Calculated properties

Formula  Space group  Functional  Result
Sn₂SiS₄  P2₁/c  r²SCAN+rVV10  mean force-constant self-term for Sn 69 N/m; mean force-constant self-term for Si 300 N/m; mean force-constant self-term for S 133 N/m
OsRuSrO₆  P312  DFT-r2SCAN  mean force-constant self-term for Sr 86 N/m; mean force-constant self-term for Ru 532 N/m; mean force-constant self-term for Os 608 N/m; mean force-constant self-term for O 207 N/m
In₂PdLa  Cmcm  DFT-r2SCAN  mean force-constant self-term for La 81 N/m; mean force-constant self-term for Pd 73 N/m; mean force-constant self-term for In 83 N/m
NiCaGe  P4/nmm  DFT-r2SCAN  mean force-constant self-term for Ca 77 N/m; mean force-constant self-term for Ni 83 N/m; mean force-constant self-term for Ge 119 N/m
Y₂Se₂S  Cmcm  DFT-r2SCAN  mean force-constant self-term for Y 115 N/m; mean force-constant self-term for Se 94 N/m; mean force-constant self-term for S 122 N/m
Fe₂MoB₄  Immm  DFT-r2SCAN  mean force-constant self-term for Mo 305 N/m; mean force-constant self-term for Fe 204 N/m; mean force-constant self-term for B 237 N/m
Bi₂AcK₃S₆  C2/m  r²SCAN+rVV10  mean force-constant self-term for K 37 N/m; mean force-constant self-term for Bi 91 N/m; mean force-constant self-term for Ac 128 N/m; mean force-constant self-term for S 74 N/m
In₄CdAs₄S  R3m  r²SCAN+rVV10  mean force-constant self-term for Cd 79 N/m; mean force-constant self-term for In 138 N/m; mean force-constant self-term for As 154 N/m; mean force-constant self-term for S 108 N/m